Calculated properties

Task: estimate the GFN1-xTB (tight binding) result for CuAu-ordered Ga2AsP (periodic 1/1 multilayer).
Answer: incompressibility 63 GPa

Q: What does SevenNet-l3i5 (machine-learned potential) give for Hg2Zn2TeSSe2 (R3m) (1 + 1 superlattice)?
A: The C44 is 13.62 GPa.

Q: What does PBEsol give for tetragonal BaTiO3?
A: The conduction-band effective mass is 0.63 m_e.
When BaTiO3 (P4mm) is measured, the electron mass is 6.5 m_e.

Task: estimate the MACE-MPA-0 (machine-learned potential) result for La2Te2BrCl (Pmc21) (1 + 1 superlattice).
Answer: average volume per atom 29.6 A^3/atom

Q: What does LDA give for HfTiCN (P-6m2) (2 + 2 superlattice)?
A: The E_f is -1.40 eV atom⁻¹.

Q: What does LDA give for a sheet of InTe (two layers, parallel, Te over Te)?
A: The binding energy per unit area between the two layers is 0.101 J/m².

Q: What does PBE give for Cd2ZnHgS2Se2 (R3m) (periodic 2/2 multilayer)?
A: The E_f is -0.53 eV atom⁻¹.

Task: estimate the PBEsol result for ZrHfCN (P4/mmm).
Answer: C33 563.8 GPa, C44 176.0 GPa, frequency of the highest optical mode at Γ in the computed cell 545.5 cm-1, VRH Poisson's ratio 0.200, polycrystalline longitudinal elastic wave velocity v_l 7.156 km s⁻¹ and shear sound speed (polycrystalline) 4.383 km s⁻¹

Task: estimate the PET-OMat-S (machine-learned potential) result for LaPtGe (I4_1md).
Answer: E_f -1.09 eV atom⁻¹

Task: estimate the PBEsol result for PbSiGe2 (R3m).
Answer: E_f 0.24 eV atom⁻¹

Task: estimate the r2SCAN result for Co2NiCu (P2/m).
Answer: net magnetic moment μ 1.05 μ_B/atom

Q: What does PBEsol give for a two-dimensional crystal of MoSe2 (2L, θ = 180°, Se atop Se)?
A: The EA is 3.94 eV.

Task: estimate the PBE+D3(BJ) result for a two-dimensional crystal of ScGaS3 (parallel-stacked bilayer with S directly above non-interfacial S).
Answer: lattice parameter a 3.693 angstrom, average nearest-neighbor distance ⟨d_NN⟩ 2.340 angstrom, separation of the outermost nuclei along the surface normal 15.07 angstrom and centre-to-centre interlayer spacing 9.042 angstrom

Q: What does LDA give for a two-dimensional crystal of Sb2Se2Te (bilayer, 180° twist, Se on top of Sb) (remark: doubtful)?
A: The VBM depth below vacuum is 4.70 eV.

Task: estimate the PBE result for CoNiSSe (P-6m2) (4 + 4 superlattice).
Answer: DOS within ~0.4 eV of E_F 0.863 states/eV per atom

Task: estimate the r2SCAN result for Pb5SnS6 (C2/m).
Answer: mean separation ⟨d⟩ between sulfur and its 6 closest neighbors 2.975 angstrom